Pu2C3-type C3La2, ε_[111] = -1.5%, uniaxial
functional: PBE
shortest distance from C to its first shell of neighbours: 1.331 Å
longest distance from C to its first shell of neighbours: 1.331 Å

Mo6C5 (space group C2/m)
functional: PBE
shortest distance from C to its first shell of neighbours: 1.995 Å
longest distance from C to its first shell of neighbours: 2.236 Å

C4MoSi3 (space group Cm, monoclinic)
functional: PBE
shortest distance from C to its first shell of neighbours: 1.858 Å
longest distance from C to its first shell of neighbours: 2.123 Å

CN4Zr5 (space group C2/m, monoclinic)
functional: r2SCAN
shortest distance from C to its first shell of neighbours: 2.271 Å
longest distance from C to its first shell of neighbours: 2.294 Å